Computed values

HSE06 gives the (0 1 0) face of BiInO3 (bismuth indium oxide) (space group Pna21) (top layer O, then O and O, from the bulk band edges) an electron affinity of 2.5 eV.
r2SCAN+rVV10 with HSE06 band edges gives interstitial H in BaAgTeF (space group P4/nmm) (in the growth that favours it most) a formation energy with Fermi level at valence band top (charge +1) of 1.31 eV and a formation energy with Fermi level at valence band top (charge -1) of 3.54 eV.
HSE06 predicts that Ni on the Mg site in AgMg2GaTe4 (silver magnesium gallium telluride) (space group I-42m) has a transition level above valence band (0/-1) of 1.22 eV and a transition level below conduction band (0/-1) of 0.95 eV.
r2SCAN gives the (1 1 1) face of Co-V-Sn compound Co2VSn (space group Fm-3m) (top layer V, then Co) a work function of 4.2 eV.
r2SCAN+rVV10 with HSE06 band edges gives Sb on the Se site in Na3SiSe4 (space group P21/c) (4e Wyckoff site, (x, y, z) = (0.48, 0.15, 0.22)) a zero phonon line (hole capture at charge -1) of 1.65 eV, a relaxation energy (hole capture at charge -1) of 0.49 eV, a mean phonon energy (hole capture at charge -1) of 28 meV, a lower bound on the Huang Rhys factor (hole capture at charge -1) of 17.6, a classical barrier to nonradiative capture (hole capture at charge -1) of 0.69 eV and an emission peak if radiative (hole capture at charge -1) of 1.16 eV.
r2SCAN with HSE06 band edges predicts that N on B's site in Li3BN2 (space group P21/c) has a unpaired electrons (charge +2) of 0.00, a unpaired electrons (charge +1) of 1, a unpaired electrons (charge 0) of 0.00, a unpaired electrons (charge -1) of 1, a unpaired electrons (charge -2) of 2 and a unpaired electrons (charge -3) of 1.
CCSD(T) embedded in RPA+ predicts that S_i diffusion in ordered zinc-blende Si0.5Ge0.5 (net charge 0) (remark: The program warned of excitonic_instability at the lowest form or on the highest hop, so an electronic state may not be the lowest; At the highest saddle the closed shell isn't the lowest electronic state; HSE06's gap at that k-point is only 0.28 eV in one structure, and the RPA is unsure at small gaps; The program warned of excitonic_instability; The region's orbitals weren't clearly set apart from the rest in both structures, so the two regions may not be alike) has a migration barrier (in all three dimensions) of 1.73 eV.
HSE06 predicts that the (10-1) surface of MnSO3·3H2O (space group P21/c) (ending in H (out of OH) over OH, OH, S, O (out of OH), H, O, Mn, OH2, O, O, OH2, Mn, O, H, OH, S, OH, OH, OH, OH, S, OH and H, from the bulk band edges) has an electron affinity of 0.6 eV.
r2SCAN predicts that GaMo2C MAX phase has a volume of 13 Å³ per atom.
r2SCAN with HSE06 band edges gives La on the Sr site in SrYF5 (strontium yttrium fluoride) (space group C2/c) (at the chemical potential limit most favorable to the defect) a formation energy with Fermi level at valence band top (charge +1) of -7.37 eV, a formation energy with Fermi level at valence band top (charge 0) of 0.89 eV and a formation energy with Fermi level at valence band top (charge -1) of 9.61 eV.
r2SCAN with HSE06 band edges predicts that Zn vacancy in 4H-ZnS (space group P63mc) (site 2b at 1/3 2/3 0.25, in the growth that favours it most) (remark: further charges may be stable) has a formation energy with Fermi level in mid gap of 1.10 eV.
r2SCAN+rVV10 gives the (01-12) surface of Sn3Te4 (space group R-3m) (ending in 2 Te over Sn) a work function of 4.8 eV.